DFT results

Fe7 Ge1 [Fm3̄m, cubic]; DFT (r2SCAN); ΔHf: 0.0 eV per atom
Ca1 Ru3 Ta2 [P4/mmm, tetragonal]; the Boltzmann equation for a metal (on r2SCAN's electron-phonon coupling, with PBEsol's spin-orbit correction); electron mean free path λ at room temperature (r2SCAN, with any SOC correction): 21.4 nm; phonon-limited electrical resistivity at room temperature (r2SCAN, including any spin-orbit correction): 29.99 μΩ cm; ρ(300 K) for 8 nm × 8 nm wire (r2SCAN, SOC-corrected where applicable): 73.8 μΩ cm; Drude transport lifetime τtr at room temperature: 40.29 fs; r2SCAN electrical resistivity anisotropy ratio (max/min, including any SOC correction): 1.04; phonon-limited resistivity at room temperature along the most conductive direction (r2SCAN, with any spin-orbit correction): 29.28 μΩ cm
Ba1 O5 Pd1 Y2 [P4/mbm, tetragonal]; DFT (r2SCAN); κ_lat along the a axis at room temperature from the phonon Boltzmann equation in r2SCAN: 2.87 W/m-K; lattice contribution to the thermal conductivity along b at room temperature (Boltzmann transport, r2SCAN meta-GGA): 2.87 W/m-K; lattice contribution to the c-axis thermal conductivity at room temperature from Boltzmann transport theory at the r2SCAN level: 3.81 W/m-K; Λ50 at room temperature (phonon BTE, r2SCAN): 8.9 nm; average lattice thermal conductivity κL at room temperature without isotope scattering (Boltzmann transport equation, r2SCAN): 3.20 W/m-K; four-phonon scattering fraction for heat-carrying modes at room temperature from the Boltzmann transport equation with r2SCAN: 10.3 %
FeB4 [Pnnm]; DFT (r2SCAN); spectral width of the hyperbolic region: 0.00 eV; CIELAB chroma C*ab: 9; L* colour parameter: 67; colour coordinate a*: -4; b* (yellowness/blueness): -8; lowest plasma energy ħω_p over all polarisations: 2.41 eV
Ca3Ac2Ge4 [P21/c]; DFT (r2SCAN); ΔHf: -0.9 eV per atom
Ca6 Hf1 O8 [Fm3̄m, cubic]; hybrid DFT (HSE06); computed minimum direct band gap: 5.85 eV; computed band gap with SOC: 5.79 eV
(103)-oriented B4 Co4 Gd1 surface [P4₂/nmc, tetragonal]; DFT (r2SCAN); γ_surf: 2.2 J m⁻²
Mg2 Na3 S6 Sb1 [C2/m, monoclinic]; hybrid DFT (HSE06); largest principal value of the lattice thermal conductivity tensor at room temperature (HSE06, phonon BTE): 2.99 W/m-K
Ag2 Ba1 S4 Sn1 [I222, orthorhombic]; r2SCANh (remark: without LO-TO splitting); highest optical phonon frequency at Γ: 356 cm⁻¹
Ag1 Cu1 Se3 [C2/c, monoclinic]; r2SCAN, with independent particles; film extinction coefficient at 365 nm: 1.27; film n at 365 nm: 2.46
V5P2N [Pbam]; DFT (r2SCAN); shear modulus: 126 GPa; E: 322 GPa
As2 Cd1 Hg4 I4 [P2₁, monoclinic]; DFT (r2SCAN); clamped-ion dielectric permittivity ε(∞): 7.06
As1 Ba1 Cu1 F1 O4 [P2₁2₁2₁, orthorhombic], temperature: 300, mass of: As, mass: 31.0; Boltzmann equation in r2SCAN+U, with As's mass set to 31 (remark: without scattering by spins); b-axis κL at room temperature (r2SCAN+U, phonon BTE, one element's mass altered): 1.56 W/m-K; c-axis lattice thermal conductivity at room temperature from the Boltzmann transport equation in r2SCAN+U with the atomic mass of one element modified: 1.52 W/m-K
Ba3B2N4 [P212121]; r2SCAN with the gap of HSE06, with independent particles; max. principal RI (λ = 450 nm): 2.33
wurtz-stannite copper zinc silicon sulfide; DFT (r2SCAN); κ_lat along the a axis at room temperature from the phonon Boltzmann equation in r2SCAN: 7.62 W/m-K; lattice contribution to the thermal conductivity along b at room temperature (Boltzmann transport, r2SCAN meta-GGA): 6.52 W/m-K; lattice contribution to the c-axis thermal conductivity at room temperature from Boltzmann transport theory at the r2SCAN level: 8.58 W/m-K; Λ50 at room temperature (phonon BTE, r2SCAN): 199.1 nm; average lattice thermal conductivity κL at room temperature without isotope scattering (Boltzmann transport equation, r2SCAN): 7.63 W/m-K; four-phonon scattering fraction for heat-carrying modes at room temperature from the Boltzmann transport equation with r2SCAN: 13.5 %
LiMg2GaSe4 [I-42m]; r2SCAN+rVV10; net spin moment: 0.0 μB per atom